At the PBEsol on r²SCAN+rVV10 geometries level, rutile TiO2 with 5 Sn for Ti in 8 formula units (one quasi-random cell, stress-free, space group Imm2, the ideal rutile cell's axes a ≤ b) (remark: not checked against measurements) shows an average Born effective charge of O along the a axis of -2.40 e, a site-averaged b-axis Born effective charge of oxygen of -2.40 e and an average Born effective charge of O along the c axis of -2.79 e.
According to PBEsol on r²SCAN+rVV10 geometries, Ti-site co-substituted CaTiO3 perovskite (1 Al + 1 Ta, 8-f.u. cell) (most favorable arrangement found, cell and ions relaxed, space group P-1, referred to pseudo-cubic axes a ≤ b ≤ c) (remark: not checked against measurements) has an average Born effective charge of O along the a axis of -2.97 e, a site-averaged b-axis Born effective charge of oxygen of -2.98 e and an average Born effective charge of O along the c axis of -2.98 e.
At the PBEsol on r²SCAN+rVV10 geometries level, perovskite (SrTiO3)_8 containing 1 Sr-site La and 1 Ti-site Al (one SQS supercell relaxed to zero stress, P1 symmetry, pseudocubic a ≤ b ≤ c) (remark: not checked against measurements) shows an average Born effective charge of O along the a axis of -3.08 e, a site-averaged b-axis Born effective charge of oxygen of -3.11 e and an average Born effective charge of O along the c axis of -3.11 e.
At the PBEsol on r²SCAN+rVV10 geometries level, Ruddlesden-Popper Ca3Zr2O7 ((001) film at +2% biaxial strain, space group Cmc21, the ideal Ruddlesden-Popper cell's axes a ≤ b) (remark: not checked against measurements) shows an average Born effective charge of O along the a axis of -2.64 e, a site-averaged b-axis Born effective charge of oxygen of -2.64 e and an average Born effective charge of O along the c axis of -2.56 e.